Simulation summary

compound & symmetry & method & result \\
\hline
Ta6MoPd & I4/mmm & r²SCAN & electronic density of states at the Fermi level N(E_F) 0.50 per eV per atom \\
Cs2Ac2PaSe6 & C2/m & r2SCAN+rVV10 & theoretical bandgap energy 0.94 eV \\
Mg16ZrAl12 & R3m & r²SCAN & G 29.8 GPa; Young's modulus 76.3 GPa; Poisson coefficient 0.28; mass density 2.36 g/cm³; K 58.2 GPa; universal elastic anisotropy index 0.34 \\
Mg4Co & Ibam & r²SCAN & mean atomic volume 19.5 Å³/atom \\